formula  space group  system  method  remark  work-function shift Δφ with respect to the clean surface [eV]
Cu  Fm-3m  solute element Ge at the (111)-oriented free surface, surface: unreconstructed (557), step type: A, terrace width: 12.4 Å, step length per Ge: 7.6 Å, substitution site: step-edge Cu  GGA-PBEsol  converged only to about 0.04 eV  0.09